{"formula": "Ni4Ca7Sr", "sg": "P1", "xc": "DFT-r2SCAN", "mean interatomic distance between strontium and its 3 nearest neighbouring atoms [angstrom]": 3.045}